Calculated properties

compound & symmetry & method & remark & excess enthalpy over a mechanical mixture of P$\bar{6}$2m Hf$_{3}$Zr$_{3}$GaSb$_{2}$ and P$\bar{6}$2m Hf$_{3}$Mn$_{3}$GaSb$_{2}$ [meV per atom] \\
\hline
GaMnZr$_{2}$Hf$_{3}$Sb$_{2}$ & #38 & PBEsol & doubtful: the cell and its end members may not have kept one structure & 57.29 \\